C [Fd-3m], interstitial Cu, neutral, 1 unpaired electron by r2SCAN meta-GGA (remark: rough, as its electronic state depends on the k-points; rough, as an atom is too loosely held to be harmonic; the force constants are rough) → on-site force constant of Cu (softest direction) 4.9 eV/Å², on-site force constant of Cu (intermediate direction) 33.3 eV/Å², on-site force constant of Cu (stiffest direction) 71.1 eV/Å²